First-principles data

r2SCAN+rVV10 predicts that atomic Cl adsorbed on zinc-blende ZnS(110), with one H2S for each top Zn, a third of them split into SH and H (coverage 0.82 per nm²) (remark: the surface is metastable, as it has a lower form; at best metastable, as a reacted form is lower in r2SCAN+rVV10) has a shortest adsorbate–surface Cl–S distance of 2.63 angstrom and a shortest hydrogen bond donated by surface S-H groups, H···Cl distance of 2.00 angstrom.